DFT results

* amorphous InGaZnO4 (cooled at 270 K/ps), O atom (bonded to 4 Zn; 3.15 Å from the defect) at interstitial H (charge -1; as H on metal; nearest metals Zn at 1.7 Å, In at 1.9 Å, Ga at 2.9 Å, In at 3.1 Å and Ga at 3.5 Å): r²SCAN (remark: not checked against measurements; a learned potential made the glass; usually not the lowest form at this charge; includes a lasting rearrangement of the glass; without the cell's charged background, about 0.2 eV higher per unit of positive charge; with the core hole its sign may differ) initial-state O 1s core-level binding energy shift relative to the O average in the defect-free film -0.66 eV, O 1s binding energy shift without final-state effects, relative to the same atom in the absence of the defect 0.06 eV
* amorphous Ga-Zn-O with Ga:Zn = 2:1, O atom (bonded to 2 Ga and 1 Zn; to 2 Ga and 2 Zn without the defect; 3.82 Å from the defect) at interstitial H (charge -1; as H on metal; nearest metals Ga at 1.7 Å, Ga at 1.8 Å, Ga at 3.2 Å, Ga at 3.3 Å and Ga at 3.6 Å): r²SCAN (remark: not checked against measurements; a learned potential made the glass; usually not the lowest form at this charge; includes a lasting rearrangement of the glass; without the cell's charged background, about 0.2 eV higher per unit of positive charge; with the core hole its sign may differ) initial-state O 1s core-level binding energy shift relative to the O average in the defect-free film 0.26 eV, O 1s binding energy shift without final-state effects, relative to the same atom in the absence of the defect 0.15 eV
* amorphous Ga-Zn-O with Ga:Zn = 5:1, O atom (bonded to 2 Ga and 1 Zn; 3.50 Å from the defect) at interstitial H (charge +1; as a hydroxyl; nearest metals Ga at 2.5 Å, Zn at 2.6 Å, Ga at 2.8 Å, Ga at 3.4 Å and Zn at 3.5 Å): r²SCAN (remark: not checked against measurements; a learned potential made the glass; includes a lasting rearrangement of the glass; without the cell's charged background, about 0.2 eV higher per unit of positive charge; with the core hole its sign may differ) initial-state O 1s core-level binding energy shift relative to the O average in the defect-free film -0.26 eV, O 1s binding energy shift without final-state effects, relative to the same atom in the absence of the defect 0.01 eV
* amorphous 2:1:1 indium-gallium-zinc oxide, O atom (bonded to 2 In, 1 Ga and 1 Zn; 2.53 Å from the defect) at an O vacancy (charge +2; the missing O was bonded to 2 In and 2 Zn; nearest metals Zn at 1.8 Å, Zn at 2.1 Å, In at 2.3 Å, In at 2.7 Å and Ga at 3.3 Å): r²SCAN (remark: not checked against measurements; a learned potential made the glass; includes a lasting rearrangement of the glass; without the cell's charged background, about 0.2 eV higher per unit of positive charge; with the core hole its sign may differ) initial-state O 1s core-level binding energy shift relative to the O average in the defect-free film 0.33 eV, O 1s binding energy shift without final-state effects, relative to the same atom in the absence of the defect 0.07 eV
* amorphous In-Zn oxide (In:Zn = 5:1), O atom (bonded to 3 In and 1 Zn; 4.00 Å from the defect) at an O vacancy holding two H (charge +2; as one H on metal and a hydroxyl; the missing O was bonded to 3 In; nearest metals In at 2.1 Å, In at 2.1 Å, In at 2.3 Å, In at 3.4 Å and In at 3.6 Å): r²SCAN (remark: not checked against measurements; a learned potential made the glass; includes a lasting rearrangement of the glass; without the cell's charged background, about 0.2 eV higher per unit of positive charge; with the core hole its sign may differ) initial-state O 1s core-level binding energy shift relative to the O average in the defect-free film 0.22 eV, O 1s binding energy shift without final-state effects, relative to the same atom in the absence of the defect 0.03 eV
* amorphous In-Ga-Zn oxide (In:Ga:Zn = 1:2:1), O atom (bonded to 2 In and 1 Ga; 3.45 Å from the defect) at an O vacancy holding two H (charge +2; as one H on metal and a hydroxyl; the missing O was bonded to 2 In, 1 Ga and 1 Zn; nearest metals Zn at 2.0 Å, Ga at 2.1 Å, In at 2.5 Å, In at 2.9 Å and Ga at 3.2 Å): r²SCAN (remark: not checked against measurements; a learned potential made the glass; without the cell's charged background, about 0.2 eV higher per unit of positive charge; with the core hole its sign may differ) initial-state O 1s core-level binding energy shift relative to the O average in the defect-free film 0.36 eV, O 1s binding energy shift without final-state effects, relative to the same atom in the absence of the defect 0.39 eV